Computed values

Lu2FeIr5B2 (P4/mbm) was studied in DFT (r2SCAN), where its volumetric mass density equals 16.60 g/cm^3, its energy above the convex hull of competing phases equals -29 meV per atom, its E_coh per atom equals 6.90 eV atom⁻¹ and its density of states at the Fermi level equals 0.27 per eV per atom. Within DFT (r2SCAN), Th₃Te (Pbcm, No. 57) is found to have a volumetric mass density of 10.44 g/cm^3, an energy above the convex hull of competing phases of 107 meV per atom, an E_coh per atom of 5.54 eV atom⁻¹ and a density of states at the Fermi level of 1.08 per eV per atom.